formula; symmetry; theory; formation energy [eV per atom]
LaGaAl₂; #63; r²SCAN; -0.54